Computed values

LaRu2RhB2 [Cmmm]; r²SCAN; heat of formation: -0.57 eV atom⁻¹
Al2CdAu5 [Immm]; r²SCAN; heat of formation: -0.29 eV atom⁻¹